DFT results

GdPaO4 (space group R-3m, no. 166) | r²SCAN | electrons per atom (filled shells, Gd 5d) 1.1 | band centre from the valence band top (filled shells, Gd 5d) -2.40 eV | electrons per atom (filled shells, Gd 4f) 7.1 | band centre from the valence band top (filled shells, Gd 4f) -2.05 eV | electrons per atom (filled shells, Pa 6d) 1.5 | band centre from the valence band top (filled shells, Pa 6d) -3.22 eV
BaSrNiO4 (space group I4mm, no. 107) | r2SCAN+U | resistivity times mean free path along worst axis 41.1 ×10⁻¹⁶ Ω m² | spin polarisation of current 100 %
Y3RhPt2InGe2 (space group Amm2, no. 38) | r²SCAN | reflectance (450 nm) 47 % | reflectance (550 nm) 47 % | reflectance (633 nm) 48 % | reflectance (650 nm) 48 %
BaZn2GaSn (space group I4mm, no. 107) | r²SCAN | interband ε2 (0.5 eV) 53 | interband ε2 (0.75 eV) 22 | interband ε2 (1 eV) 14 | interband ε2 (1.25 eV) 15 | interband ε2 (1.5 eV) 19 | interband ε2 (2 eV) 20
Ce4U2O11 (space group C2, no. 5) | r2SCAN+U | volume 15 Å³ per atom
monoclinic Na4P4O12·4H2O | r2SCAN shifted to the HSE06 gap | refractive index at 589 nm (along b) 1.47 | refractive index at 589 nm (at 22° from c) 1.49 | refractive index at 589 nm (at 20° from a) 1.50 [measured: refractive index = 1.507 (at 589 nm, middle principal value)]
Ruddlesden-Popper Ba2ZrS4 | r2SCAN+rVV10 | electron mass (in the ab plane) 0.20 m_e
CuAu14In (space group Amm2, no. 38) | r²SCAN | states at the Fermi level per eV per atom of its element (Cu 3d) 0.090 | states at the Fermi level per eV per atom of its element (Au 5d) 0.096 | states at the Fermi level per eV per atom of its element (In 5s) 0.11 | states at the Fermi level per eV per atom of its element (In 5p) 0.47
Ag10In3 (space group P63/m, no. 176) | r²SCAN | mean Bader basin volume (Ag) 18.2 Å³ | mean Bader basin volume (In) 18.4 Å³
Ag2SnTeS2 (space group Imm2, no. 44) | r2SCAN+rVV10 | elastic constant (C11) 79.7 GPa | elastic constant (C12) 37.2 GPa | elastic constant (C13) 48.2 GPa | elastic constant (C22) 71.5 GPa | elastic constant (C23) 43.3 GPa | elastic constant (C33) 58.9 GPa
RbLaSi(CN2)4 (space group I-4, no. 82) | r²SCAN | electron mass (in the ab plane) 5.1 m_e | electron mass (along c) 42 m_e
FeP2O7 (space group P21, no. 4) | r2SCAN+U | shear modulus 30.3 GPa | Young's modulus 77.6 GPa | Poisson ratio 0.28 | density 2.81 g/cm³ | hydrostatic bulk modulus 55.9 GPa | universal anisotropy index 1.4
K2BaRhO4 (space group I-4m2, no. 119) | HSE06 | computed band gap 2.5 eV
Cs2SrSnBr6 (space group P4/mmm, no. 123) | r2SCAN+rVV10 | energy above hull 34 meV/atom | cohesive energy 3.38 eV/atom | density 3.94 g/cm³ | formation energy with spin-orbit coupling -1.790 eV/atom
Y3Bi2As (space group P-3m1, no. 164) | HSE06 | computed band gap with spin-orbit coupling 0.00 eV
C7H4ClFO (space group P21/c, no. 14) | r2SCAN+rVV10 | hole mass (along c) 1.6 m_e | hole mass (along b) 9.8 m_e | hole mass (normal to the bc plane) 13 m_e
CaNi2Sn (space group R-3m) | r²SCAN | reflectance (450 nm) 46 % | reflectance (550 nm) 43 % | reflectance (633 nm) 40 % | reflectance (650 nm) 42 %
BaRhSn (space group P21/c, no. 14) | r²SCAN | electrons per atom (filled shells, Ba 5p) 6.0 | band centre from the Fermi level (filled shells, Ba 5p) -13.64 eV | electrons per atom (filled shells, Rh 4d) 8.7 | band centre from the Fermi level (filled shells, Rh 4d) -1.92 eV | electrons per atom (filled shells, Sn 5s) 1.6 | band centre from the Fermi level (filled shells, Sn 5s) -7.34 eV
potassium hexachlorotungstate(V) (KWCl6) (space group C2/c, no. 15) | r2SCAN+U+rVV10 | electron mass (along a) 1.8 m_e | electron mass (along b) 2.1 m_e
Sr3Ag3Au (space group C2/m, no. 12) | r²SCAN | plasma frequency 3.34 eV | rms Fermi velocity 4.77 ×10⁵ m/s | resistivity times mean free path 23.8 ×10⁻¹⁶ Ω m² | lowest plasma frequency 2.97 eV | highest plasma frequency 3.82 eV | resistivity times mean free path along best axis 21.1 ×10⁻¹⁶ Ω m²
LaRh2GeSi (space group I4mm, no. 107) | r²SCAN | volume 18 Å³ per atom
double perovskite Sr2NiIrO6 (space group P21/c, no. 14) | r2SCAN+U | distance to the next valence band of its spin 0.00 eV
Zr2CuGa3 (space group Cm) | r²SCAN | mean Bader basin volume (Zr) 15.5 Å³ | mean Bader basin volume (Cu) 15.6 Å³ | mean Bader basin volume (Ga) 18.1 Å³
LaMnRhSi2 (space group I-4m2) | r²SCAN | bulk modulus 118 GPa